Calculated properties

We ran RPBE on LiNbO3 in R3c (LiNbO3-type structure, in biaxial tension in (11-20), equal strains in the plane, free along its normal) (remark: past the first instability in r2SCAN) and found that its mean in-plane true stress σ∥ (biaxial ε = 8%) is 7.77 GPa and its mean in-plane true stress σ∥ (biaxial ε = 10%) is 8.50 GPa.
We ran r²SCAN on ZnO in No. 186 (wurtzite structure, in biaxial tension in (10-10), equal strains in the plane, free along its normal) and found that its mean in-plane true stress σ∥ (biaxial ε = 12%) is 21.0 GPa.
We ran RPBE on Ru in No. 194 (in biaxial tension in (11-20), equal strains in the plane, free along its normal) (remark: past the first instability in r2SCAN) and found that its mean in-plane true stress σ∥ (biaxial ε = 8%) is 34.6 GPa, its mean in-plane true stress σ∥ (biaxial ε = 10%) is 38.6 GPa, its mean in-plane true stress σ∥ (biaxial ε = 12%) is 41.1 GPa, its mean in-plane true stress σ∥ (biaxial ε = 14%) is 41.9 GPa, its mean in-plane true stress σ∥ (biaxial ε = 15%) is 41.8 GPa and its mean in-plane true stress σ∥ (biaxial ε = 16%) is 39.0 GPa.
We ran r²SCAN on TiAl in P4/mmm (L10 structure, in biaxial tension in (110), equal strains in the plane, free along its normal) (remark: past the first instability in r2SCAN) and found that its mean in-plane true stress σ∥ (biaxial ε = 6%) is 11.9 GPa, its mean in-plane true stress σ∥ (biaxial ε = 8%) is 14.9 GPa, its mean in-plane true stress σ∥ (biaxial ε = 10%) is 17.3 GPa, its mean in-plane true stress σ∥ (biaxial ε = 12%) is 19.2 GPa, its mean in-plane true stress σ∥ (biaxial ε = 14%) is 20.7 GPa and its mean in-plane true stress σ∥ (biaxial ε = 16%) is 21.7 GPa.